DFT results

*CHCHCHC → *CCHCHC + *H over Rh(111) was studied in r2SCAN+rVV10//rev-vdW-DF2 (remark: the same calculation in rev-vdW-DF2 missed its lab check; the slab's lower magnetic state isn't used), where its activation energy (E_a) relative to the adsorbed reactant state equals 0.30 eV.
the reaction star-C4* → CCC* + C* on Si-terminated tetragonal MoSi2(112) (star-C4: three bare carbon atoms around a fourth) was studied in optB88-vdW//rev-vdW-DF2 (remark: the same calculation in rev-vdW-DF2 missed its lab check; the surface itself rearranges), where its activation energy (E_a) relative to the adsorbed reactant state equals 0.90 eV.
the bond-breaking step that turns adsorbed CH3CCC(CH3)O into adsorbed CH3CCCCH3 plus oxygen adatom on Al/Ni-terminated NiAl(110) was studied in optB88-vdW//rev-vdW-DF2 (remark: the same calculation in rev-vdW-DF2 missed its lab check), where its activation energy (E_a) relative to the adsorbed reactant state equals 0.83 eV and its transition-state energy referenced to the vapour-phase reactant equals -1.80 eV.
the surface reaction SiCl2F2(ads) → SiCl2F(ads) + F(ads) on C49-TiSi2(021) with Si termination (lattice parameters a < c < b) was studied in optB88-vdW//rev-vdW-DF2 (remark: the same calculation in rev-vdW-DF2 missed its lab check), where its activation energy (E_a) relative to the adsorbed reactant state equals 0.85 eV and its transition-state energy referenced to the vapour-phase reactant equals 0.46 eV.
Within rev-vdW-DF2, the reaction Rh(CH3CH(CH2)CH3)F2* → Rh(CH3CH(CH2)CH3)F* + F* on Al/Rh-terminated RhAl(110) (remark: this method missed its lab check; further bonds break past the saddle) is found to have an activation energy (E_a) relative to the adsorbed reactant state of 0.54 eV.
Within optB88-vdW//rev-vdW-DF2, splitting of chemisorbed Si₂Cl₆ into adsorbed SiCl₂SiCl₃ and a chlorine adatom on Si-terminated Mo₃Si(110) (remark: the same calculation in rev-vdW-DF2 missed its lab check; DFT didn't follow the whole path) is found to have an activation energy (E_a) relative to the adsorbed reactant state of 0.05 eV and a transition-state energy referenced to the vapour-phase reactant of -0.69 eV.
the decomposition of HfNBr* to HfN* and Br* on the Hf/N-terminated (100) surface of HfN was studied in optB88-vdW//rev-vdW-DF2 (remark: the same calculation in rev-vdW-DF2 missed its lab check; the program warned about an electronic state), where its activation energy (E_a) relative to the adsorbed reactant state equals 0.51 eV.
*CHCHCCHCHC → *CCHCHCCHC + *H over Ru(10-11) was studied in RPBE//rev-vdW-DF2, where its activation energy (E_a) relative to the adsorbed reactant state equals 0.48 eV.